Computed values

| Compound | Case | Functional | Remark | Result |
|---|---|---|---|---|
| reaction Si2Cl6* → 2 SiCl3* on Ni/Si-terminated NiSi(111) precovered with 1.9 (Cp) per nm² | A = 1.54 nm² | optB88-vdW//rev-vdW-DF2 | the same calculation in rev-vdW-DF2 missed its lab check on clean surfaces' barriers; the barrier may be too low, as DFT didn't follow the whole path; DFT didn't follow the whole path | energy of the activated complex relative to the reactant in the gas phase -0.26 eV |
| reaction Ru(C6H6)(tmm)* → Ru(tmm)* + C6H6* on Ru(0001) precovered with 7.5 CO per nm² | 1.59 nm² cell, tmm: trimethylenemethane | optB88-vdW//rev-vdW-DF2 | the same calculation in rev-vdW-DF2 missed its lab check on clean surfaces' barriers; any barrier to entering the layer is left out; DFT didn't follow the whole path | energy of the activated complex relative to the reactant in the gas phase -0.66 eV |
| reaction Si2Cl6* → 2 SiCl3* on Ni-terminated δ-Ni2Si(100) (axes b < a < c) precovered with 3.8 Cl per nm² | A = 1.05 nm² | rev-vdW-DF2 | this method missed its lab check on clean surfaces' barriers; the barrier may be too high, as the path starts above the reactants' lowest state; the surface itself rearranges; the layer rearranges into a higher form than its reference, and a lower one may exist; any barrier to entering the layer is left out; only an estimate, as no saddle converged | energy of the activated complex relative to the reactant in the gas phase -0.73 eV |
| the reaction MoO2Cl2* → MoOCl2* + O* on Mo(110) precovered with 7.1 CO per nm² | 1.12 nm² cell | optB88-vdW//rev-vdW-DF2 | the same calculation in rev-vdW-DF2 missed its lab check on clean surfaces' barriers | energy of the activated complex relative to the reactant in the gas phase -3.53 eV; change in apparent activation energy relative to the clean surface, both measured from the gas phase 1.18 eV |
| elementary step RhCl(CO)2* → RhCl(CO)* + CO* over Rh(211) in the presence of 7.5 preadsorbed NH species per nm² | A = 1.07 nm² | RPBE//rev-vdW-DF2 | the layer rearranges into a higher form than its reference, and a lower one may exist | energy of the activated complex relative to the reactant in the gas phase -1.16 eV; change in apparent activation energy relative to the clean surface, both measured from the gas phase 1.46 eV |
| SiHCl3* ⟶ SiHCl2* + Cl* on a 9.0 nm⁻² Cl-precovered, Si-terminated CoSi2(111) surface | A = 1.12 nm² | rev-vdW-DF2 | this method missed its lab check on clean surfaces' barriers; the barrier may be too high, as the path starts above the reactants' lowest state; the saddle has no imaginary mode on a rigid slab; may include a further rebuilding of the surface; the saddle is mainly another motion than the bond's breaking | energy of the activated complex relative to the reactant in the gas phase 3.27 eV; change in apparent activation energy relative to the clean surface, both measured from the gas phase 2.64 eV |
| reaction RuCp2* → Ru(Cp)* + (Cp)* on Al-terminated RuAl(100) precovered with 22.3 Ru per nm² | A = 1.61 nm² | rev-vdW-DF2 | this method missed its lab check on clean surfaces' barriers; the program warned about an electronic state; the search may have missed a lower arrangement of the layer | energy of the activated complex relative to the reactant in the gas phase -5.76 eV |
| reaction Ir(MeCp)(cod)* → Ir(cod)* + (MeCp)* on Ir(111) precovered with 5.0 O per nm² | 1.61 nm² cell, cod: 1,5-cyclooctadiene | r2SCAN+rVV10//rev-vdW-DF2 | the same calculation in rev-vdW-DF2 missed its lab check on clean surfaces' barriers; the barrier may be too high, as the path starts above the reactants' lowest state; any barrier to entering the layer is left out; the saddle is mainly another motion than the bond's breaking | energy of the activated complex relative to the reactant in the gas phase -0.86 eV |
| the reaction Cu(P(CH3)3)(Cp)* → Cu(cyclo[CCHCHCHCH])(P(CH3)3)* + H* on Al-terminated θ-CuAl2(001) precovered with 16.4 H per nm² | 1.83 nm² cell | RPBE//rev-vdW-DF2 | the surface itself rearranges; the layer rearranges into a higher form than its reference, and a lower one may exist; may include a further rebuilding of the surface | energy of the activated complex relative to the reactant in the gas phase 2.47 eV; change in apparent activation energy relative to the clean surface, both measured from the gas phase 1.95 eV |
| splitting of surface-bound SiCl3I into surface-bound SiCl3 and one iodine adatom on the silicon/titanium-terminated (131) face of C54 TiSi2 (a-axis shortest, c-axis longest) | - | rev-vdW-DF2 | this method missed its lab check; it probably has a faster way to split | energy of the activated complex relative to the reactant in the gas phase -2.10 eV |
| Br loss from MoBr4* to give MoBr3* and Br* on the Si-terminated (112) facet of tetragonal-phase MoSi2 already carrying 8.1 Cl adatoms per nm² | A = 1.24 nm² | optB88-vdW//rev-vdW-DF2 | the same calculation in rev-vdW-DF2 missed its lab check on clean surfaces' barriers; the layer has a lower arrangement that the search missed; the saddle has no imaginary mode on a rigid slab; the surface itself rearranges; the layer rearranges into a higher form than its reference, and a lower one may exist; may include a further rebuilding of the surface | energy of the activated complex relative to the reactant in the gas phase 0.85 eV |
| the reaction Ni(iPr-amd)2* → Ni(iPr-amd)* + iPr-amd* on Al/Ni-terminated NiAl(110) | iPr-amd: N,N'-diisopropylacetamidinate | RPBE//rev-vdW-DF2 | - | energy of the activated complex relative to the reactant in the gas phase 1.26 eV |
| reaction Co(tmeda)Cl2* → Co(tmeda)Cl* + Cl* on Co/Si-terminated CoSi(100) precovered with 3.8 I per nm² | 1.56 nm² cell, tmeda: tetramethylethylenediamine | optB88-vdW//rev-vdW-DF2 | the same calculation in rev-vdW-DF2 missed its lab check on clean surfaces' barriers; the search may have missed a lower arrangement of the layer; any barrier to entering the layer is left out | energy of the activated complex relative to the reactant in the gas phase -2.28 eV |
| SiCl2* ⟶ SiCl* + Cl* on a 4.4 nm⁻² Cl-precovered, Si-terminated Mo3Si(110) surface | A = 1.35 nm² | r2SCAN+rVV10//rev-vdW-DF2 | the same calculation in rev-vdW-DF2 missed its lab check on clean surfaces' barriers; any barrier to entering the layer is left out | energy of the activated complex relative to the reactant in the gas phase -2.36 eV |